DFT results

formula; symmetry; case; functional; remark; result
amorphous 4:1:1 indium-gallium-zinc oxide; -; In atom (bonded to 6 O at 2.10 to 2.35 Å), defect-free, quenched sample 3; HSE06 on r²SCAN geometries; "such values missed their lab check, which had only other elements; a learned potential made the glass"; ¹¹⁵In quadrupole coupling C_Q (eQV_zz/h) 169 MHz
gas-phase reaction GeCl3(NHEt) → GeHCl3 + HN=CHMe; -; -; transition-state theory on CCSD(T)//PBE0-D3(BJ); not checked against measurements; "base-10 logarithm of the high-pressure limiting rate constant (in s⁻¹) at 200 °C -19.5; base-10 logarithm of the high-pressure limiting rate constant (in s⁻¹) at 300 °C -13.8; base-10 logarithm of the high-pressure limiting rate constant (in s⁻¹) at 400 °C -9.8"
Ru(C2H5)Cp(CO)2 adsorbed on Ru(0001) precovered with 5.0 C2H5 per nm²; -; 1.59 nm² cell; optB88-vdW//rev-vdW-DF2; "the search may have missed a lower arrangement of the layer; a rough estimate, and no saddle; the path's top lies elsewhere"; energy cost of forcing the molecule through the layer, with respect to the gas 0.10 eV
hybrid organosilica glass (SiCOH) with CH₂ substituted for one in four bridging oxygens (simulation cell Si₃₂C₁₆O₄₈H₃₂); -; reaction Si-C + NH3 → Si-NH2 + H-C of one molecule with one Si-C bond, at one 1.86 Å bond picked for a low transition state, with the attacked Si bonded to 2 O and 2 C, and the leaving C to 2 H and 2 Si at angles of 105°, 106° and 126° to the bond; r²SCAN+rVV10; "this method missed its lab check on reaction energies; the glass is a bond-switching model"; ΔEr with respect to the isolated gas molecule and the empty glass host (exothermic if < 0) -0.44 eV
gas-phase reaction Al(N(CH3)2)2(Me-amd) → Al(N(CH3)2)2 + Me-amd; -; Me-amd: N,N'-dimethylacetamidinate; optB88-vdW//PBE0-D3(BJ); not checked against measurements; ΔrH(298 K) 456.6 kJ mol⁻¹
initially bare cubic TaN(100) after substitution of 2.6 N per nm², each by 3 F; -; 0.77 nm² cell; r²SCAN+rVV10; "from a provisional projection; r2SCAN+rVV10's magnetism here may be an artefact; the starting surface has a lower form"; "initial mean ICOHP of intact Ta–N backbonds, surface Ta later bonded to 1 added F -4.10 eV; ⟨ICOHP⟩ of intact Ta–N backbonds, after modification, surface Ta with 1 added F -3.81 eV"
AuAl; P21/m; off-center C on Au's site, the 2e Au site whose nearest neighbor is Al at 2.61 Å, cell with β = 92°; LAK + defect scattering theory; "not checked against measurements; a host atom left its site as it relaxed; may depend on the cell's size"; average residual resistivity per at.% over crystal directions, dilute limit 29.0 μΩ cm per at.%
tungsten monocarbide (WC); P-6m2; vacancy-mediated Mn diffusion, on C's site, paired with a vacancy of C; optB86b-vdW on r²SCAN geometries; "not checked against measurements; activation energies built on it missed their lab check"; "in-plane migration barrier, (001) plane 3.24 eV; upper bound on the 3D migration barrier 5.09 eV"